| Formula | Symmetry | System | Functional | Remark | Result |
|---|---|---|---|---|---|
| silicon carbide | P6_3mc, #186 | Al_Si at an a-type edge threading dislocation, 4H polytype, Burgers vector 1/3⟨11-20⟩, line along [0001], glide plane (1-100), lowest core structure found, one defect per 10.1 Å of line | r2SCAN | this method missed its lab check in Si; may not be converged with the cell's size; a better reconstructed core would probably bind less | dislocation binding energy of the defect with charge -1, positive if attractive 1.26 eV; dislocation binding energy of the defect with charge 0, positive if attractive 2.19 eV |
| gallium(III) nitride | P6_3mc, #186 | Ni substituting for Ga at a mixed (a+c) threading dislocation, Burgers vector 1/3⟨11-23⟩, line along [0001], glide plane (1-100), lowest core structure found, one defect per 10.4 Å of line | HSE06 on r²SCAN geometries | the same calculation in r2SCAN missed its lab check in Si; may not be converged with the cell's size | dislocation binding energy of the defect with charge 0, positive if attractive 1.39 eV; dislocation binding energy of the defect with charge -1, positive if attractive 1.42 eV |
| tungsten | Im-3m, #229 | Al substituting for W at a ⟨100⟩ edge dislocation, Burgers vector ⟨100⟩, line along ⟨011⟩, glide plane (011), one defect per 8.9 Å of line | PBEsol | the same calculation in r2SCAN missed its lab check | binding energy to the dislocation (positive = attractive) 1.25 eV |
| molybdenum | Im-3m, #229 | W substituting for Mo at a ⟨100⟩ edge dislocation, Burgers vector ⟨100⟩, line along ⟨011⟩, glide plane (011), one defect per 8.9 Å of line | PBEsol | the same calculation in r2SCAN missed its lab check in other metals; only the best place tried, as it's hardly bound or is repelled | binding energy to the dislocation (positive = attractive) 0.00 eV |
| gallium(III) arsenide | F-43m, #216 | arsenic on the gallium sublattice at the Ga-core 90° Shockley partial dislocation, Burgers vector 1/6⟨112⟩, line along ⟨110⟩, glide plane (111), core structure: glide set, with the double-period reconstruction, one defect per 16.0 Å of line | r2SCAN | this method missed its lab check in Si; includes the potential of a charged line, which depends on the cell | dislocation binding energy with the Fermi level at the middle of the band gap, positive if attractive, defect charge +1 in the bulk and +2 at the dislocation core 1.57 eV; dislocation binding energy of the defect with charge +2, positive if attractive 1.83 eV; dislocation binding energy of the defect with charge +1, positive if attractive 1.46 eV |
| Rh | Fm-3m | Pt on Rh's site at the 1/2⟨110⟩ 60° dislocation, Burgers vector 1/2⟨110⟩, line along ⟨110⟩, glide plane (111), one defect per 8.0 Å of line | RPBE on PBEsol geometries | the same calculation in r2SCAN missed its lab check in other metals | binding energy to the dislocation (positive = attractive) 0.11 eV |
| Si | Fd-3m | Te on Si's site at the Lomer edge dislocation, Burgers vector 1/2⟨110⟩, line along ⟨110⟩, glide plane (001), core structure: 5/7 ring, one defect per 15.4 Å of line | HSE06 on r²SCAN geometries | the same calculation in r2SCAN missed its lab check; the crystal between the cell's cores is strongly sheared | dislocation binding energy with the Fermi level at the middle of the band gap, positive if attractive, defect charge +2 in the bulk and +1 at the dislocation core 0.88 eV; dislocation binding energy of the defect with charge +1, positive if attractive 1.07 eV; dislocation binding energy of the defect with charge 0, positive if attractive 1.45 eV |
| Cu | Fm-3m | interstitial Cl at the 1/2⟨110⟩ 60° dislocation, Burgers vector 1/2⟨110⟩, line along ⟨110⟩, glide plane (111), one defect per 7.6 Å of line | r²SCAN on PBEsol geometries | this method missed its lab check | binding energy to the dislocation (positive = attractive) 2.14 eV |
| Al | Fm-3m | Al vacancy at the 1/2⟨110⟩ edge dislocation, Burgers vector 1/2⟨110⟩, line along ⟨112⟩, glide plane (111), one defect per 9.8 Å of line | PBEsol | the same calculation in r2SCAN missed its lab check | binding energy to the dislocation (positive = attractive) 0.23 eV |
| germanium | Fd-3m, #227 | vacant Ge site at the Shockley partial with a 90° angle between line and Burgers vector, Burgers vector 1/6⟨112⟩, line along ⟨110⟩, glide plane (111), core structure: glide set, with the double-period reconstruction, one defect per 16.1 Å of line | dielectric-dependent r²SCAN hybrid on r²SCAN geometries | the same calculation in r2SCAN missed its lab check in Si; an electronic state is unsure | dislocation binding energy with the Fermi level at the middle of the band gap, positive if attractive, defect charge -2 in the bulk and -1 at the dislocation core 1.55 eV |
| ruthenium metal | P6_3/mmc, #194 | Ge replacing Ru at the 1/3⟨11-20⟩(0001) edge dislocation, Burgers vector 1/3⟨11-20⟩, line along ⟨1-100⟩, glide plane (0001), one defect per 9.3 Å of line | PBEsol | the same calculation in r2SCAN missed its lab check in other metals | binding energy to the dislocation (positive = attractive) 1.42 eV |
| iridium | Fm-3m, #225 | Cl on an interstitial site at the 90° (edge) 1/2⟨110⟩ dislocation, Burgers vector 1/2⟨110⟩, line along ⟨112⟩, glide plane (111), one defect per 9.4 Å of line | PBEsol | the same calculation in r2SCAN missed its lab check in other metals | binding energy to the dislocation (positive = attractive) 6.21 eV |